Simulation summary

* germanium nitride (I41/amd), Pt replacing Ge (6-fold site), 1 in every 12 substituted: DFT (PBEsol) calculated largest Eg near the Fermi energy 1.724 eV, calculated electronic gap between occupied and empty levels 1.724 eV
* BaGa2Se4 (Cccm): hybrid DFT (HSE06) calculated largest Eg near the Fermi energy 2.884 eV, calculated electronic gap between occupied and empty levels 2.884 eV